Computed values

beta-BBO (BBO), uniaxial [0001] strain of +2%, laterally clamped / r2SCAN / lowest zone-center optical phonon frequency (negative if imaginary) 49.80 cm^-1 / average electronic part of the relative permittivity 2.659 / mean long-wavelength refractive index 1.631 / birefringence (ne − no) -0.118 [expt.: unstrained BaB2O4 (β, R3c): refractive index 1.66 (single crystal), size of the birefringence 0.12 (single crystal, at 532 nm)]
C4H5BrN2O in P-1, triclinic, under 1 GPa / PET-OMat-S+D3(BJ) (machine-learned potential) / lowest zone-center optical phonon frequency (negative if imaginary) 48.34 cm^-1
NiZrO3 in R-3, rhombohedral / rigid-ion Morse (force field) / lowest zone-center optical phonon frequency (negative if imaginary) 152.5 cm^-1
Pb3Zn2Se2Te3 in R3m, rhombohedral / PET-OMat-S (machine-learned potential) / lowest zone-center optical phonon frequency (negative if imaginary) -29.76 cm^-1
CF2OS in P21/c, monoclinic / r2SCAN+D3(BJ) / lowest zone-center optical phonon frequency (negative if imaginary) 31.23 cm^-1 / average electronic part of the relative permittivity 2.333 / mean long-wavelength refractive index 1.527
PtAs in P63/mmc, hexagonal / AM05 / lowest zone-center optical phonon frequency (negative if imaginary) 47.12 cm^-1
FeCo2PtNi4 in Pmmm / PET-OMat-S (machine-learned potential) / lowest zone-center optical phonon frequency (negative if imaginary) 119.7 cm^-1
MgLuCu2 in P4/mmm, tetragonal / HSE06 / lowest zone-center optical phonon frequency (negative if imaginary) 105.4 cm^-1
MoRh3Pt4 in I4/mmm / PET-OMat-S (machine-learned potential) / lowest zone-center optical phonon frequency (negative if imaginary) 90.68 cm^-1
C6H8N2O2 in P21/c, monoclinic, under 8 GPa / HSE06+D3(BJ) / lowest zone-center optical phonon frequency (negative if imaginary) 84.67 cm^-1
Ru2Pt7 in P-31m, trigonal / SevenNet-0 (machine-learned potential) / lowest zone-center optical phonon frequency (negative if imaginary) -100.2 cm^-1
AuZn2Sn in P4/mmm, tetragonal / PET-MAD-S 1.6 (machine-learned potential) / lowest zone-center optical phonon frequency (negative if imaginary) -39.46 cm^-1
Ag2InGa4 in C2/m, monoclinic / PET-MAD-S 1.6 (machine-learned potential) / lowest zone-center optical phonon frequency (negative if imaginary) 42.43 cm^-1
Pb6SnO8 in Fm-3m / PBEsol / lowest zone-center optical phonon frequency (negative if imaginary) -200.5 cm^-1
CuCd2AlTe4 in I-42m / GAM / lowest zone-center optical phonon frequency (negative if imaginary) 42.26 cm^-1
UNiSb in P63/mmc, hexagonal / MACE-MPA-0 (machine-learned potential) / lowest zone-center optical phonon frequency (negative if imaginary) -37.11 cm^-1
Cu4Al5 in P-1, triclinic / PBEsol / lowest zone-center optical phonon frequency (negative if imaginary) 95.37 cm^-1
Cd2Zn2SeTe3 in P3m1, trigonal / Stillinger-Weber (force field) / lowest zone-center optical phonon frequency (negative if imaginary) 38.14 cm^-1
Zr4C3O in R-3m, rhombohedral / SevenNet-0 (machine-learned potential) / lowest zone-center optical phonon frequency (negative if imaginary) 92.96 cm^-1
Zr2TaSb in P4/mmm / PET-OMat-S (machine-learned potential) / lowest zone-center optical phonon frequency (negative if imaginary) 113.8 cm^-1
methane in I-43m, cubic, under 1.5 GPa / PET-MAD-S 1.6+D3(BJ) (machine-learned potential) / lowest zone-center optical phonon frequency (negative if imaginary) 219.0 cm^-1
Cr3Ti4 in I4/mmm, tetragonal / PET-OMat-S (machine-learned potential) / lowest zone-center optical phonon frequency (negative if imaginary) 44.67 cm^-1
AuCuSO in R3m, rhombohedral / r2SCAN / lowest zone-center optical phonon frequency (negative if imaginary) 85.57 cm^-1
Pd12In3Sn in P4/mmm / PBEsol / lowest zone-center optical phonon frequency (negative if imaginary) 51.33 cm^-1